First-principles data

SrAuIn2Ge in I4mm by DFT (PBEsol) => average DOS within approximately ±0.2 eV of the Fermi level 0.261 states/eV per atom
Ta4Ga2CN in P-3m1, on the lattice of Ta4Al2CN by TPSS => average DOS within approximately ±0.2 eV of the Fermi level 0.313 states/eV per atom
TiHfSe$_2$Te$_2$ in No. 6 by rVV10 => average DOS within approximately ±0.2 eV of the Fermi level 0.352 states/eV per atom
Cu$_3$Rh$_2$ in No. 166, (0001) biaxial strain, ε = +1.5% by optB88-vdW => average DOS within approximately ±0.2 eV of the Fermi level 0.926 states/eV per atom
Cu$_2$Mo in No. 139 by HSE06 hybrid DFT => average DOS within approximately ±0.2 eV of the Fermi level 0.509 states/eV per atom, average v$_F$ 5.974 10⁵ m/s
fluorite-type Ga$_2$Pt by r2SCAN meta-GGA => average DOS within approximately ±0.2 eV of the Fermi level 0.355 states/eV per atom, average v$_F$ 11.31 10⁵ m/s, isotropically averaged Drude plasma energy 8.492 eV, ⟨ρλ⟩ (orientational average) 8.096 10⁻¹⁶ Ω m²
InMg$_3$Ni$_2$Rh$_2$ in No. 69 by HSE03 => average DOS within approximately ±0.2 eV of the Fermi level 0.189 states/eV per atom
Pd6Ge2Si in P-6 by SOGGA => average DOS within approximately ±0.2 eV of the Fermi level 0.204 states/eV per atom
TiPdAg2 in Pmmn by DFT (PBEsol) => average DOS within approximately ±0.2 eV of the Fermi level 0.649 states/eV per atom, shear modulus (VRH average) 50.41 GPa, aggregate Young's modulus Y (VRH) 136.1 GPa, Poisson's ratio (Hill) 0.350, aggregate compressional wave velocity V$_P$ 4.726 km s⁻¹, polycrystalline shear wave velocity 2.270 km s⁻¹
Ti3Rh in Fm-3m by r2SCAN meta-GGA (remark: not the ground state) => average DOS within approximately ±0.2 eV of the Fermi level 0.639 states/eV per atom, average v$_F$ 2.294 10⁵ m/s, spin polarization around the Fermi energy -55.94 %, largest local magnetic moment (spin contribution) 1.493 μ_B
AlInYLa in No. 216, lattice fixed to that of LaYInZn by MS2 => average DOS within approximately ±0.2 eV of the Fermi level 0.421 states/eV per atom, average v$_F$ 4.843 10⁵ m/s
Ga$_2$N in No. 141 by HSE06 hybrid DFT => average DOS within approximately ±0.2 eV of the Fermi level 0.449 states/eV per atom
GaNi$_2$Pt in No. 123 by mBEEF => average DOS within approximately ±0.2 eV of the Fermi level 0.439 states/eV per atom, average v$_F$ 3.601 10⁵ m/s, spin polarization around the Fermi energy -49.71 %, largest local magnetic moment (spin contribution) 0.542 μ_B
rock-salt HfC in No. 225, (111) biaxial strain, ε = +2% by SG4 => average DOS within approximately ±0.2 eV of the Fermi level 0.147 states/eV per atom, E$_{strain}$ 16.10 meV/atom, average in-plane stress (tensile positive) 10.33 GPa
AlRh in No. 10 by r²SCAN+SOC => average DOS within approximately ±0.2 eV of the Fermi level 0.542 states/eV per atom
Ga$_2$CuAgTi$_2$ in No. 187, pressure: 12 GPa by HSE06 hybrid DFT => average DOS within approximately ±0.2 eV of the Fermi level 0.553 states/eV per atom
Ag3Al in Imm2 by r2SCAN meta-GGA => average DOS within approximately ±0.2 eV of the Fermi level 0.259 states/eV per atom, average v$_F$ 10.73 10⁵ m/s
LiRh$_3$Ca$_2$ in No. 166 by DFT (PBEsol) => average DOS within approximately ±0.2 eV of the Fermi level 0.875 states/eV per atom, spin polarization around the Fermi energy -30.55 %, shear modulus (VRH average) 31.94 GPa, aggregate Young's modulus Y (VRH) 86.22 GPa, elastic constant C$_{11}$ 173.6 GPa, elastic constant C$_{12}$ 117.2 GPa
In$_3$Pd$_2$ in No. 164, +2% [11$\bar{2}$0] uniaxial strain, lateral dimensions fixed by revTPSS => average DOS within approximately ±0.2 eV of the Fermi level 0.309 states/eV per atom
SrYZn2Ga2 in P-3m1 by DFT-LDA => average DOS within approximately ±0.2 eV of the Fermi level 0.385 states/eV per atom
PtCu$_2$Nb in No. 123 by AM05 => average DOS within approximately ±0.2 eV of the Fermi level 1.222 states/eV per atom, average v$_F$ 3.047 10⁵ m/s
Ru$_2$NbTi in No. 123 by HSE06 hybrid DFT => average DOS within approximately ±0.2 eV of the Fermi level 0.533 states/eV per atom, average v$_F$ 4.839 10⁵ m/s, shear modulus (VRH average) 108.7 GPa, aggregate Young's modulus Y (VRH) 285.5 GPa, elastic constant C$_{11}$ 389.6 GPa, elastic constant C$_{12}$ 197.0 GPa
AlAgCo$_2$ in No. 156 by HSE06 hybrid DFT => average DOS within approximately ±0.2 eV of the Fermi level 0.188 states/eV per atom, spin polarization around the Fermi energy -5.61 %, largest local magnetic moment (spin contribution) 2.342 μ_B
RuNb$_2$TiN$_2$ in No. 44 by DFT-LDA => average DOS within approximately ±0.2 eV of the Fermi level 0.489 states/eV per atom
Ga$_3$NiPt$_2$Ti$_3$ in No. 189 by rev-vdW-DF2 => average DOS within approximately ±0.2 eV of the Fermi level 0.636 states/eV per atom
SrNb2Pt2 in I4/mmm by HISS => average DOS within approximately ±0.2 eV of the Fermi level 0.696 states/eV per atom
RuWTiC in No. 187 by DFT (PBEsol) => average DOS within approximately ±0.2 eV of the Fermi level 0.525 states/eV per atom, shear modulus (VRH average) 105.9 GPa, aggregate Young's modulus Y (VRH) 281.7 GPa, elastic constant C$_{11}$ 458.9 GPa, elastic constant C$_{12}$ 185.7 GPa, elastic constant C$_{13}$ 174.9 GPa
CoPtAl2 in Pmc21 by optPBE-vdW => average DOS within approximately ±0.2 eV of the Fermi level 0.619 states/eV per atom
Pt$_5$AlP in No. 123 by HSE06 hybrid DFT => average DOS within approximately ±0.2 eV of the Fermi level 0.096 states/eV per atom
Ru$_2$Ni$_2$Sr$_2$Si$_3$Ge in No. 5, (001)-plane biaxial strain: +1.5%, cell clamped out of plane by r²SCAN+rVV10 => average DOS within approximately ±0.2 eV of the Fermi level 0.368 states/eV per atom, E$_{strain}$ 5.176 meV/atom, average in-plane stress (tensile positive) 3.025 GPa
CoLa$_2$Si in No. 160 by BEEF-vdW => average DOS within approximately ±0.2 eV of the Fermi level 1.081 states/eV per atom, average v$_F$ 2.146 10⁵ m/s
Al$_6$NbZr in No. 65 by DFT-LDA => average DOS within approximately ±0.2 eV of the Fermi level 0.269 states/eV per atom